Simulation summary

| compound | symmetry | experiment | functional | result |
|---|---|---|---|---|
| SnCa2S4 | No. 62 | SnCa2S4 (orthorhombic): band gap = 2.32 eV | r2SCANh | computed Eg 3.51 eV |
| Pd2NiTh3 | No. 63 | - | DFT (r2SCAN) | computed Eg 0.00 eV |
| Cs2FeO5P | No. 20 | - | r2SCAN+U | largest local moment 3.71 μ_B; μ0M 0.00 T; FM stabilisation energy against the most favourable competing order -217 meV per magnetic atom |
| Rh3Fe | No. 221 | - | DFT (PBE) | net magnetization 0.00 μB/atom |
| CrGdS3 | No. 62 | - | DFT (PBE) | net magnetization 0.00 μB/atom |
| CdNaKO2 | No. 15 | - | DFT (r2SCAN) | crystal density 4.00 g cm⁻³; E_hull (compound itself excluded from the hull) -3 meV atom⁻¹; cohesive energy of the solid 3.06 eV/atom |
| NbZrC2 | No. 166 | - | DFT (r2SCAN) | volume 12.1 Å³ per atom |
| LiNbSe2 | P63/mmc | - | HSEsol | net magnetization 0.00 μB/atom |
| CuBaSeF | No. 129 | - | DFT (r2SCAN) | r2SCAN electronic dielectric constant 5.42 |
| PaNSe | P4/nmm | - | r2SCAN+rVV10 | net magnetization 0.00 μB/atom |
| LiLaO2 | Cmcm | - | DFT (r2SCAN) | net magnetization 0.00 μB/atom |
| ZnCuSiB3S8 | No. 81 | - | DFT (r2SCAN) | net magnetization 0.00 μB/atom |
| Cs2NaYBi2 | Ibam | - | DFT (PBE) | net magnetization 0.00 μB/atom |
| KFe2F6 | P-31c | - | r2SCAN+U+rVV10 | net magnetization 0.00 μB/atom |
| Mo2Fe2Tl2O13 | No. 149 | - | DFT (r2SCAN) | computed Eg 0.21 eV |
| B4O4F4 | No. 139 | - | an optimally tuned hybrid | computed Eg 11.95 eV |